Computed values

PBE0-D3(BJ)/SMD//B3LYP-D4 predicts that aqueous Ga-P scission with HF as the etching species (GaCl2(H2O)-PH2 cluster for GaP) (extra explicit H2O: 3, etchant: 1 mol/L, path: alternative to lowest found, mechanism: metal binds incoming group first) (remark: this method missed its lab check; the metal has fewer neighbors than in many solids, so may react far more easily than its film; the metal may hold too few waters; ωB97M-V's barriers on metals are below measured ones) has a Gibbs free energy of activation ΔG‡ at 25 °C for the greatest climb from the reactants or any previously reached minimum of 40.8 kJ mol⁻¹.
PBEsol + Landauer transport predicts that the Σ5 (310)[001] symmetric tilt grain boundary in bcc V (remark: the same calculation in r2SCAN missed its lab check; its magnetic state is unsure) has a spin-up areal resistance of 1.04 fΩ m² and a specific resistance for spin-down electrons of 1.04 fΩ m².
ωB97M-V//PBE0-D3(BJ) gives the gas-phase reaction PH2(nPr) → PH + C3H8 (remark: not checked against measurements) a heat of reaction at 298 K (ΔH, negative if exothermic) of 201.1 kJ mol⁻¹, a Gibbs energy change on reaction at 298 K and 1 bar of 158 kJ mol⁻¹, a Gibbs energy change on reaction at 500 K and 1 bar of 128 kJ mol⁻¹ and a Gibbs energy change on reaction at 700 K and 1 bar of 99 kJ mol⁻¹.
PBEsol ΔSCF on r2SCAN+rVV10 geometries predicts that a C atom (in C2H5; bonded to 2 H and C, and to Si of the surface) of reacted C2H4 (turned into C2H5 (with H from the slab, on Si)) on Si(110):H with a single H on every topmost Si atom (surface concentration Γ = 0.80 nm⁻²) (remark: not checked against measurements; other products may be lower) has a C 1s CLS vs. the C site with 2 H and one C as bonded neighbors in gas-phase C2H4 of -2.29 eV.
DD-RSH-CAM gives Y-site As in YAl3N4 (space group Cm, No. 8) (alloy with an ordered atomic arrangement) (remark: a further charge may be stable) a highest stable charge state of 2 e and a lowest stable charge state q of 0.00 e.
PBE0-D3(BJ)//ωB97X-D3(BJ) gives the electron-attachment-induced cleavage of vapor-phase BeCl2 into neutral BeCl and the atomic chlorine anion (remark: not checked against measurements) a thermochemical threshold at 0 K of 1.91 eV.
r2SCAN+rVV10//rev-vdW-DF2 gives cyclo[CH(SiI)CHCHCHCH]* → cyclo[CH(Si)CHCHCHCH]* + I* on Si-terminated RhSi(011) (MnP type, b < a < c) (remark: not checked against measurements) a reaction energy for separately adsorbed reactants and products of 0.44 eV.
r2SCAN+rVV10 predicts that a freestanding ZnO thin film with (10-10) orientation and 4 cation layers derived from the wurtzite structure (P63mc) (clean slab) (remark: not checked against measurements) has a ratio of mid-film to bulk polar displacement along the bulk polar direction of 106 %, an abs. IP polar displacement, cations vs. anions, film center of 0.664 Å and a magnitude of the out-of-plane cation–anion polar displacement at the film center of 0.000 Å.
ωB97M-V//ωB97X-D3(BJ) predicts that gaseous IrOBr⁺ (cation of: bromooxoiridium) has a 2S+1 (ground state) of 2.
DFT-HSE06 gives an O vacancy holding one H in amorphous In-Ga-Zn oxide (In:Ga:Zn = 5:1:3) (mean over 4 sites with 2 In + 2 Zn around the site) (remark: a learned potential made the glass; not checked against measurements; in r2SCAN it would probably ionise first at some sites) a ΔE‡ of the lowest-barrier H hop among metals, defect charge +1 of 1.38 eV and a lowest single-hop barrier from metal-bound H to hydroxyl, charge state +1 of 1.48 eV.
r2SCAN+rVV10 gives NF3 precursor or reactant on an unpassivated cubic TaN (100) surface, distorted (coverage 0.65 per nm², reacted: split into N (on Ta) and 3 × F (on Ta), 3 F-N bonds opened) (remark: the thin slab distorts; the surface is metastable, as it has a lower form) a Σq_Bader over the original adsorbate atoms of -3.43 e and a Φ(with adsorbate) − Φ(without adsorbate) of 0.93 eV.
r2SCAN+rVV10 gives the reaction Hf(MeCp)2Me(OMe) → C14H19HfO* + H* (by C-H scission; Hf(MeCp)2Me(OMe) = methoxo(methyl)bis(methylcyclopentadienyl)hafnium) at a full inhibitor layer of butanal (bound by butanal → C4H7O* + ½ H2; 3.8 per nm²), less one molecule per cell, on bare Ru(0001) (1.57 nm² cell) a transition-state Bader charge of the reacting Ru atom of 0.08 e, a transition-state Bader charge of the reacting C atom of 0.47 e and a transition-state Bader charge of the reacting H atom of -0.05 e.
rev-vdW-DF2 predicts that the CN–MoSi2(110) adsorption system (tetragonal substrate, molybdenum/silicon surface termination) (remark: this method missed its lab check) has a formation energy w.r.t. CH4(g) + NH3(g) + H2(g) of 2.15 eV.
rev-vdW-DF2 predicts that the reaction EtCpH* → (EtCp)* + H* on Al-terminated RuAl(100) (EtCpH: 1-ethylcyclopentadiene) (remark: not checked against measurements) has a reaction energy for separately adsorbed reactants and products of -0.05 eV.
HSE06 on r2SCAN+rVV10 geometries gives perovskite SrTiO3 with 1 Ba for Sr in 4 formula units ((001) film at -1% biaxial strain, space group P4mm) (remark: not checked against measurements; for one orientation of the dopants) a calculated VBM–CBM gap of 3.40 eV.
ωB97M-V/C-PCM//B3LYP-D4 predicts that OH⁻-induced splitting of WO2(OH)-OWO2OH (WO3 model cluster) at its W–O bond under aqueous conditions (extra explicit H2O: 6, etchant: 1 mol/L, reaction type: hydrolysis) (remark: this method missed its lab check; the change with temperature is unreliable; the metal has fewer neighbors than in many solids, so may react far more easily than its film; the metal may hold too few waters; ωB97M-V's barriers on metals are below measured ones; forms with a further bridge, which can be much lower, were left out) has a log10 of the pseudo-first-order Eyring rate constant per bond in s⁻¹ at 80 °C and 1 mol/L etchant of 10.7.